Q: What does PBEsol give for monoclinic zinc manganese telluride ZnMnTe2 (space group Cm) (remark: doubtful)?
A: The hole effective mass (harmonic mean over directions) is 0.393 m0.

Task: estimate the PBEsol result for rhombohedral scandium lead zirconium oxide Sc2PbZrO6 (space group R32).
Answer: hole effective mass (harmonic mean over directions) 2.958 m0

Q: What does r2SCAN give for orthorhombic lead zirconium titanium oxide Pb3ZrTi2O9 (space group Pmm2) (+2% (001) biaxial strain) (remark: doubtful)?
A: The hole effective mass (harmonic mean over directions) is 0.572 m0.

Q: What does PBE give for hexagonal sodium lithium oxide NaLiO (space group P63/mmc)?
A: The hole effective mass (harmonic mean over directions) is 1.446 m0.

Q: What does AM05 give for wurtzite beryllium sulfide?
A: The hole effective mass (harmonic mean over directions) is 0.579 m0.

Q: What does PBE give for ZnSiO3 (space group R32) (+1% biaxial strain in the (0001) plane) (remark: doubtful)?
A: The hole effective mass (harmonic mean over directions) is 1.361 m0.

Task: estimate the PBE result for Pb4SSeTe2 (space group Pmm2) (-1.6% biaxial strain in the (001) plane) (remark: doubtful).
Answer: hole effective mass (harmonic mean over directions) 0.121 m0

Task: estimate the r2SCAN result for tetragonal yttrium protactinium oxide YPaO4 (space group I41/amd) (+4.5% (001) biaxial strain, out-of-plane dimension fixed).
Answer: hole effective mass (harmonic mean over directions) 1.140 m0, energy relative to the unstrained structure 74.59 meV per atom and average in-plane stress (tensile positive) 18.75 GPa

Task: estimate the PBEsol result for trigonal indium aluminum nitride InAl3N4 (space group P3m1) (P = 4 GPa).
Answer: hole effective mass (harmonic mean over directions) 0.709 m0

Q: What does r2SCAN give for wurtzite AlN (space group P63mc) (+3% uniaxial strain along [11-20], other dimensions held)?
A: The hole effective mass (harmonic mean over directions) is 0.668 m0, the energy relative to the unstrained structure is 11.28 meV per atom and the applied uniaxial stress (σ > 0 for tension) is 11.49 GPa.

Task: estimate the PBE result for monoclinic Cu1 Ga1 O6 Si2 (space group C2/c) (in the CuAlSi2O6 lattice) (remark: doubtful).
Answer: hole effective mass (harmonic mean over directions) 5.429 m0

Task: estimate the PBEsol result for monoclinic As1 Ga3 P2 (space group Cc) (-2% (001) biaxial strain).
Answer: hole effective mass (harmonic mean over directions) 0.185 m0, energy relative to the unstrained structure 10.43 meV per atom and average in-plane stress (tensile positive) -3.978 GPa

Q: What does r2SCAN give for triclinic magnesium zirconium sulfide MgZrS3 (space group P1)?
A: The hole effective mass (harmonic mean over directions) is 1.310 m0.

Task: estimate the LAK result for cubic cesium tin lead bromide Cs4SnPb3Br12 (space group Im-3m).
Answer: hole effective mass (harmonic mean over directions) 0.182 m0

Task: estimate the PBE result for tetragonal Nb1 O8 Si2 Y1 (space group I-4) (+0.75% (100) biaxial strain).
Answer: hole effective mass (harmonic mean over directions) 1.488 m0

Task: estimate the r2SCAN result for monoclinic Cd4 Se1 Te3 (space group Cm) (+2.4% (100) biaxial strain).
Answer: hole effective mass (harmonic mean over directions) 0.217 m0 and average in-plane stress (tensile positive) 1.685 GPa